Simulation summary

LiTbSe2 (11-20) surface in R-3m, 6.0 Å slab by PBEsol → mean distance to the nearest neighbour 2.692 Å, distance between the film's outermost nuclei 4.073 Å, shortest distance between two atoms 2.556 Å
rock-salt thorium(IV) carbide by r2SCAN → density of states within about 0.2 eV of the Fermi level 0.394 states/eV per atom, mean Fermi velocity 4.326 10⁵ m/s
NbSe2 in P63/mmc, Pt substituting for Nb (site 2 of 2), 1 in 16 by rVV10 → substitution energy 2.01 eV
HfTa2TiSi2 in Pmc21 by BEEF-vdW → density of states within about 0.4 eV of the Fermi level 0.577 states/eV per atom, energy of mixing from TaTiSi and HfTaSi in the P4/mbm structure 2.588 meV/atom
Ti2MoSeTe5 in Cm by HSE12 → density of states within about 0.4 eV of the Fermi level 0.366 states/eV per atom
La2Pd6P, (0001)-oriented slab, film thickness ~11 Å, plane indexed on the ordered lattice, Pt replacing the outermost Pd atoms by r2SCAN → work function 4.44 eV
NaAg2Cl3 in I4/mmm, (100) surface, 5.8 Å film by MS1 → ionization energy 5.40 eV
La4PtAu3Ge8 in Cm by PET-MAD-S 1.6 (machine-learned potential) → shear modulus (Hill average) 24.93 GPa, Young's modulus (Hill average) 67.67 GPa, highest zone-centre vibration of the computed cell 213.1 cm⁻¹, energy of mixing from LaPtGe2 and LaAuGe2 in the Cmcm structure 2.849 meV/atom, Poisson's ratio (Hill average) 0.357, longitudinal speed of sound in a polycrystal 3.512 km/s
Hf2Sb in I4/mmm, Cd_Sb, sublattice concentration 1/16 by HSE06 → substitution energy 1.58 eV
SrScCuTe3 in Cmcm by r2SCAN+rVV10 → energy of formation -1.31 eV/atom
InAlPSb (11-20) surface in P3m1, 4.2 Å slab by r2SCAN → surface energy 0.42 J/m2
Sc2Ni in Fd-3m, Fe_Ni, sublattice concentration 1/8 by PET-OMat-S+D3(BJ) (machine-learned potential) → substitution energy 0.82 eV